Computed values

tin niobate (SnNb₂O₆) (C2/c, #15)
functional: r2SCAN shifted to the HSE06 gap
refractive index at 589 nm (at 35° from c): 2.48
refractive index at 589 nm (along b): 2.55
refractive index at 589 nm (at 37° from a): 2.81

Ga1 O6 Sc3 (R-3, #148)
functional: r2SCAN shifted to the HSE06 gap
refractive index at 589 nm (across c): 1.99
refractive index at 589 nm (along c): 1.98

plutonium tetrabromide (PuBr₄) (C2/c, #15)
functional: r2SCAN+rVV10 shifted to the HSE06 gap
refractive index at 589 nm (at 30° from a): 2.11
refractive index at 589 nm (along b): 2.22
refractive index at 589 nm (at 30° from c): 2.41

C8H6ClI (P1)
functional: r2SCAN+rVV10 shifted to the HSE06 gap
refractive index at 589 nm (at 51° from a): 1.80
refractive index at 589 nm (at 39° from b): 2.06
refractive index at 589 nm (at 17° from c): 2.19

ZnNi2IrO6 (R3)
functional: r2SCAN+U shifted to the HSE06 gap
refractive index at 589 nm (across c): 2.64
refractive index at 589 nm (along c): 2.38

Ga2 S1 Te2 (Cc, #9)
functional: r2SCAN+rVV10 shifted to the HSE06 gap
refractive index at 589 nm (at 29° from a): 3.03
refractive index at 589 nm (at 60° from c): 3.28
refractive index at 589 nm (along b): 3.47

Cd2 Pb1 Rb2 Te4 (C2/m, #12)
functional: r2SCAN+rVV10 shifted to the HSE06 gap
refractive index at 589 nm (at 7° from c): 2.98
refractive index at 589 nm (nearly perpendicular to the bc plane): 3.08
refractive index at 589 nm (along b): 3.09

Ag1 Mg1 Rb1 S2 (Cmme, #67)
functional: r2SCAN+rVV10 shifted to the HSE06 gap
refractive index at 589 nm (along a): 2.20
refractive index at 589 nm (along b): 2.14
refractive index at 589 nm (along c): 2.21

Fe₂F₅·2H₂O (C2/c, #15)
functional: r2SCAN+U shifted to the HSE06 gap
refractive index at 589 nm (at 56° from c): 1.50
refractive index at 589 nm (along b): 1.53
refractive index at 589 nm (at 22° from a): 1.58

Cl6 Ni1 Rb1 Sc1 (P312, #149)
functional: r2SCAN+U+rVV10 shifted to the HSE06 gap
refractive index at 589 nm (across c): 1.76
refractive index at 589 nm (along c): 1.73

C₁₄H₁₃AgF₆N₅P (P-1, #2)
functional: r2SCAN+rVV10 shifted to the HSE06 gap
refractive index at 589 nm (at 35° from a): 1.52
refractive index at 589 nm (at 13° from b): 1.82
refractive index at 589 nm (at 29° from c): 2.18

Ag1 O4 Se1 (P-1, #2)
functional: r2SCAN shifted to the HSE06 gap
refractive index at 589 nm (at 52° from b): 2.00
refractive index at 589 nm (at 38° from c): 2.16
refractive index at 589 nm (at 43° from b): 5.25

C11H11Br2N2Sb (P21/m)
functional: r2SCAN+rVV10 shifted to the HSE06 gap
refractive index at 589 nm (at 47° from c): 1.70
refractive index at 589 nm (at 40° from a): 2.07
refractive index at 589 nm (along b): 2.29

Cu1 La1 O2 (P6₃/mmc, #194)
functional: r2SCAN shifted to the HSE06 gap
refractive index at 589 nm (across c): 2.16
refractive index at 589 nm (along c): 2.01

PbNi3(P2O7)2 (P21/c)
functional: r2SCAN+U shifted to the HSE06 gap
refractive index at 589 nm (along b): 1.79
refractive index at 589 nm (at 36° from a): 1.79
refractive index at 589 nm (at 14° from c): 1.81

C22H14N2 (P-1)
functional: r2SCAN+rVV10 shifted to the HSE06 gap
refractive index at 589 nm (at 17° from b): 1.56
refractive index at 589 nm (at 40° from a): 1.83
refractive index at 589 nm (at 51° from a): 2.51

In2 Na2 S3 (C2/m, #12)
functional: r2SCAN shifted to the HSE06 gap
refractive index at 589 nm (along b): 2.41
refractive index at 589 nm (at 3° from a): 2.41
refractive index at 589 nm (nearly perpendicular to the ab plane): 2.54

RbRu(SO4)2 (C2/m)
functional: r2SCAN shifted to the HSE06 gap
refractive index at 589 nm (at 18° from a): 1.71
refractive index at 589 nm (at 13° from c): 1.76
refractive index at 589 nm (along b): 1.87

chalcopyrite BeGeAs₂
functional: r2SCAN shifted to the HSE06 gap
refractive index at 589 nm (across c): 3.85
refractive index at 589 nm (along c): 3.77

Ag1 Lu1 S2 (I4₁/amd, #141)
functional: r2SCAN shifted to the HSE06 gap
refractive index at 589 nm (across c): 2.82
refractive index at 589 nm (along c): 2.63

H2 O6 P2 Pa1 (P-3m1, #164)
functional: r2SCAN+rVV10 shifted to the HSE06 gap
refractive index at 589 nm (across c): 1.68
refractive index at 589 nm (along c): 1.63

Mg1 Mn2 S4 (I4₁/amd, #141)
functional: r2SCAN shifted to the HSE06 gap
refractive index at 589 nm (across c): 2.96
refractive index at 589 nm (along c): 1.81

Mg2HgTe3 (Cc)
functional: r2SCAN+rVV10 shifted to the HSE06 gap
refractive index at 589 nm (along b): 2.99
refractive index at 589 nm (at 9° from a): 2.99
refractive index at 589 nm (nearly perpendicular to the ab plane): 3.09

HfZr3Se8 (R-3m)
functional: r2SCAN+rVV10 shifted to the HSE06 gap
refractive index at 589 nm (across c): 4.70
refractive index at 589 nm (along c): 3.52

Ba3 Ho1 In1 S6 (R-3c, #167)
functional: r2SCAN+rVV10 shifted to the HSE06 gap
refractive index at 589 nm (across c): 2.40
refractive index at 589 nm (along c): 2.51

K3 Nd1 S6 Tb2 (C2/m, #12)
functional: r2SCAN+rVV10 shifted to the HSE06 gap
refractive index at 589 nm (perpendicular to the ab plane): 2.18
refractive index at 589 nm (along b): 2.32
refractive index at 589 nm (along a): 2.32

Cu1 Rb2 S4 V1 (Fddd, #70)
functional: r2SCAN+rVV10 shifted to the HSE06 gap
refractive index at 589 nm (along a): 2.72
refractive index at 589 nm (along b): 2.41
refractive index at 589 nm (along c): 2.33

samarium calcium oxyborate (Ca₄SmO(BO₃)₃) (Cm, #8)
functional: r2SCAN shifted to the HSE06 gap
refractive index at 589 nm (at 19° from c): 1.72
refractive index at 589 nm (along b): 1.73
refractive index at 589 nm (at 30° from a): 1.75

Ag4 F7 Pd1 (P1, #1)
functional: r2SCAN shifted to the HSE06 gap
refractive index at 589 nm (at 37° from c): 2.04
refractive index at 589 nm (at 47° from b): 1.38
refractive index at 589 nm (at 36° from a): 1.67

Cd1 Cl5 Mn1 Tl1 (C2/c, #15)
functional: r2SCAN+U+rVV10 shifted to the HSE06 gap
refractive index at 589 nm (at 26° from a): 1.87
refractive index at 589 nm (at 47° from c): 1.89
refractive index at 589 nm (along b): 1.90

Ba1 Ca1 F10 Sc2 (I4/mmm, #139)
functional: r2SCAN shifted to the HSE06 gap
refractive index at 589 nm (across c): 1.57
refractive index at 589 nm (along c): 1.59

chromium pentafluoride (CrF₅) (Pbcm, #57)
functional: r2SCAN+U+rVV10 shifted to the HSE06 gap
refractive index at 589 nm (along a): 1.89
refractive index at 589 nm (along b): 1.79
refractive index at 589 nm (along c): 1.74